Simulation summary

Formula	Space group	Method	Specific surface energy [J m-2]
(011̄2)-oriented Fe₈Al₃ surface	R3̄m	r2SCAN	2.28